PBE run on Al4 As7 Ga1 In2 in #44 finished: mean atomic volume = 25.1 Å3/atom